DFT results

| Formula | Space group | Case | Functional | Remark | Result |
|---|---|---|---|---|---|
| 4H-SiC:As (P63mc, [As] = 1.0×10²¹ cm⁻³, 2.08% of C sites) | - | ordered neutral h-site dopants, 4 Si neighbors, undoped-host lattice (r2SCAN), site sym. 3m, w/o SOC | r2SCAN meta-GGA | not checked against measurements; another form is close in energy, and other methods may prefer it | root-mean-square matrix element for electron scattering by dopants, multiplied by the cell volume, at wavevector transfer 1.18 Å⁻¹ and 0.00 eV from the band edge 62 eV Å³ |
| cristobalite-like germanium diselenide | I-42d, tetragonal | Al interstitial | DD-RSH-CAM | this charge state isn't settled | Al–Se nearest-neighbour bond length for charge +3 2.45 Å; Al–Se nearest-neighbour bond length for charge +2 2.37 Å; Al–Se nearest-neighbour bond length for charge +1 2.41 Å; Al–Se nearest-neighbour bond length for charge 0 2.38 Å; Al–Se nearest-neighbour bond length for charge -1 2.28 Å; Al–Se nearest-neighbour bond length for charge -2 2.31 Å |
| WBr2 adsorbed on Si-terminated t-WSi2(112) | - | - | rev-vdW-DF2 | this method missed its lab check | E_form (ref. W(s), HBr(g), H2(g)) -2.46 eV |
| gaseous MoF5Cl⁺ | - | doublet, cation of: chloropentafluoromolybdenum | ωB97X-D3(BJ) | - | highest Hirshfeld-partitioned spin population at a single F center 0.01; Hirshfeld spin density on Cl 0.98 |
| 4H-SiC | P63mc | Ti on Si's site next to a vacancy of C, 4H polytype, charge +1, spin 1/2, on the hexagonal site of C and the quasi-cubic site of Si, about Cs symmetry, nucleus: Si with 4 C at 1.89 to 1.91 Å, 3.37 Å from the atom with the most spin | HSE06 hybrid DFT | the isotropic part lacks core polarization | ²⁹Si isotropic hyperfine coupling constant -13.7 MHz; ²⁹Si anisotropic HFCC A_aniso (A∥ = A_iso + 2A_aniso) -0.78 MHz |
| Ru (0001), bare | - | reaction BuNH2 → C4H10N* + H* (by N-H scission; BuNH2 = butylamine), 1.01 nm² surface unit cell | r2SCAN+rVV10 | not checked against measurements | reaction energy with the products still adsorbed, referenced to the separated reactants -2.02 eV |
| bare Mo(110) | - | O atom (bonded to C and Hf) of intact adsorbed Hf(OMe)4, coverage 0.89 per nm² | PBEsol ΔSCF on r2SCAN+rVV10 geometries | not checked against measurements; the hole is probably overscreened in this small cell | core-level O 1s binding-energy shift (relative to O bonded to C and Hf in gaseous Hf(OMe)4, after adding the adsorbate-free surface's work function) -0.65 eV |
| O_i in an m-HfO2(010) stack with TiN(001) electrodes on both sides | - | N = 9.4×10¹³ cm⁻², 2.1 Å from the electrode's outermost plane at interface 1 | GGA-PBEsol | one site in one model; the defect moves or rebonds away from this site; includes another atom's leaving its site; includes a wider rearrangement of the stack; not checked against measurements | formation energy with the electron reservoir at the electrode Fermi level and O2 molecules as the atomic reservoir -5.50 eV |
| loss of one H atom from adsorbed BHCl2 to the Co(0001) surface, leaving BCl2* and H* | - | - | harmonic transition-state theory on r2SCAN+rVV10//rev-vdW-DF2 | the same calculation in rev-vdW-DF2 missed its lab check on barriers | base-10 logarithm of the forward reaction rate constant in s⁻¹ at 200 °C 11.0; base-10 logarithm of the forward reaction rate constant in s⁻¹ at 300 °C 11.5; base-10 logarithm of the forward reaction rate constant in s⁻¹ at 400 °C 11.8; base-10 logarithm of the per-site reverse rate constant in s⁻¹ at 300 °C and unit coverages 12.7; log10 of the probability of reaction per surface impingement from the gas at 300 °C 0.0 |
| reaction Ni(acac)2(g) + AlI3(g) + 5/2 H2(g) → NiAl(s) + 2 CH3CCC(CH3)O(g) + 2 H2O(g) + 3 HI(g) | - | acac: acetylacetonate | optB88-vdW//rev-vdW-DF2 | this method missed its lab check, putting depositions too far uphill | electronic energy change of the reaction, ΔE 5.53 eV; Gibbs free energy of reaction at 200 °C and 1 bar partial pressure of each gas 2.95 eV; Gibbs free energy of reaction at 300 °C and 1 bar partial pressure of each gas 2.43 eV; Gibbs free energy of reaction at 400 °C and 1 bar partial pressure of each gas 1.91 eV |
| the Σ51 (117)[1-10] symmetric tilt grain boundary in bcc W | - | - | r2SCAN meta-GGA | not checked against measurements | separation energy per unit area with respect to the crystal's relaxed free surfaces 5.66 J/m²; work of separation of the perfect crystal along the grain boundary planes 8.36 J/m² |
| a Si dangling bond (backed by two Si and one O) near the interface of Al2O3 on Si(001) | - | 0.6 Å into the Si from interface 2, the lower (001) face of Si against Al2O3, total charge 0, reaction: Si• + H2O → Si-OH + H | RPBE | one path at one site in one model; the released atom ends up bonded, not free; not checked against measurements | relative energy of the initial state (zero: separated neutral dangling bond and H2O gas molecule) -0.32 eV |
| first transition state in the aqueous cleavage of the Si-N bond of Si(NH2)3-NH2 (a cluster model of silicon nitride) by F⁻ with NH4⁺ | - | 3 further explicit waters, etchant at 1 mol/L, its parts already together, associative path; at this point: Si-F forms | B3LYP-D4/C-PCM | - | Si–N(leaving group) distance 1.727 Å; imaginary frequency magnitude 153 1/cm; length of the partially formed Si-F bond 2.259 Å; forming bond–leaving group bond angle 80 ° |
| dissociation of adsorbed PF into adsorbed F and P on Rh(111) | - | - | RPBE//rev-vdW-DF2 | not checked against measurements | Δ_rE for separately adsorbed species 0.67 eV |
| clean Si(001)-2×1 with its outermost two layers replaced by Ge | - | reaction Ge2H6(g) → GeH3* + GeH3* (dissociative adsorption; the two halves go to facing atoms of two dimer rows) at whichever two nearby dimer atoms give the lowest path (bare Ge and bare Ge), surface cell area 2.36 nm² | RPBE//r2SCAN+rVV10 | not checked against measurements | adsorption energy before reaction (negative if bound) 0.18 eV; ΔE_rxn from the separated reactants to the product -0.43 eV; best-site reaction energy, separated reactants to product (best of the sites found) -0.99 eV |
| zinc-blende aluminum antimonide | - | Ru substitutional on Al | r2SCAN+rVV10 | this charge state isn't settled | Ru–Sb nearest-neighbour bond length for charge -1 2.55 Å; off-center distance of the Ru dopant, charge state -1 0.29 Å; Ru–Sb nearest-neighbour bond length for charge -2 2.59 Å; off-center distance of the Ru dopant, charge state -2 0.02 Å |